Simulation summary

* P-AlTi3C(310) surface: r2SCAN+rVV10 surface formation energy 2.7 J m-2
* BiSn3In(102) surface (space group P21/m, No. 11): r2SCAN+rVV10 surface formation energy 0.5 J m-2
* TiCa16Ge15O48(121) surface (space group P-1, No. 2): DFT-r2SCAN surface formation energy 1.4 J m-2
* Mg5Zn6 (space group P3m1), (10-11) surface: DFT-r2SCAN surface formation energy 0.9 J m-2
* Mg3Al4Mo(HPO4)4(PO4)4·8H2O (space group P1), (100) surface: DFT-r2SCAN (remark: perhaps lowered by a distortion) surface formation energy 0.7 J m-2
* CdO (space group Fm-3m), (100) surface: DFT-r2SCAN surface formation energy 0.8 J m-2 [measured: CdO (Fm-3m): mean surface energy 0.5 J/m² (rough surface enthalpy from heat of dissolution of powder, heat of solution calorimetry)]
* Y4SeS2(10-17) surface (space group R-3m, No. 166): DFT-r2SCAN surface formation energy 0.7 J m-2
* Er3Ni6Si2 (space group Im-3m), (110) surface, no spin: DFT-r2SCAN surface formation energy 1.8 J m-2
* Ag3La12KGe4S28(0001) surface (space group P3, No. 143): DFT-r2SCAN (remark: perhaps lowered by a distortion) surface formation energy 0.7 J m-2
* epsilon-Ti2N(310) surface: DFT-PBEsol surface formation energy 2.7 J m-2
* Zn11Gd3(101) surface (space group Immm, No. 71): DFT-r2SCAN surface formation energy 1.3 J m-2
* Al2Pd3Hf3(21-30) surface (space group P63/mcm, No. 193): DFT-r2SCAN surface formation energy 1.9 J m-2
* SnLaSe3(001) surface (space group P21/c, No. 14): r2SCAN+rVV10 surface formation energy 0.4 J m-2
* A15 Nb3Te(221) surface: DFT (LDA) surface formation energy 2.1 J m-2
* Pd5ZrSi(101) surface (space group P4/mmm, No. 123): DFT-r2SCAN surface formation energy 1.8 J m-2
* Ge8Se7S (space group P-1), (-112) surface: r2SCAN+rVV10 surface formation energy 0.3 J m-2
* Ga2Sr3O6(21-31) surface (space group R-3, No. 148): DFT-r2SCAN (remark: may be polar) surface formation energy 1.0 J m-2
* AlHg2CuS4(001) surface (space group I-4, No. 82): DFT-r2SCAN (remark: may be polar) surface formation energy 0.5 J m-2
* Hf2Sr3O7(010) surface (space group Ccce, No. 68): DFT-r2SCAN surface formation energy 0.8 J m-2
* TaAsO4(010) surface (space group Pnna, No. 52): DFT-r2SCAN surface formation energy 0.0 J m-2
* HfP(10-10) surface (space group P-6m2, No. 187): r2SCAN+rVV10 surface formation energy 2.1 J m-2
* AlZn2CuSe4(110) surface (space group I-4, No. 82): r2SCAN+rVV10 (remark: may be polar) surface formation energy 0.7 J m-2
* NiGdSb2(102) surface (space group P4/nmm, No. 129): DFT-r2SCAN surface formation energy 0.9 J m-2
* MnFeCo2P2 (space group Pmc21), (102) surface: DFT-r2SCAN surface formation energy 1.7 J m-2
* AlCu2La2(110) surface (space group P4/mbm, No. 127): r2SCAN+rVV10 surface formation energy 1.2 J m-2
* RhCr7Nd8O24(201) surface (space group P-1, No. 2): r2SCAN+U surface formation energy 1.6 J m-2
* AlCo2Tb2(013) surface (space group Immm, No. 71): DFT-r2SCAN surface formation energy 1.4 J m-2
* Ga8Mg15Ag8CaTe32(110) surface (space group I-4, No. 82): DFT-r2SCAN surface formation energy 0.3 J m-2
* RuCo8Ge8Te7(001) surface (space group P1, No. 1): DFT-r2SCAN surface formation energy 0.6 J m-2
* MnP-type PdSi (space group Pnma), (111) surface: DFT-r2SCAN surface formation energy 1.3 J m-2
* MnV3Ta2(0001) surface (space group R-3m, No. 166), non-spin-polarized: DFT-PBEsol surface formation energy 3.5 J m-2
* Ta3BiO9(102) surface (space group Pnma, No. 62): DFT-r2SCAN surface formation energy 1.1 J m-2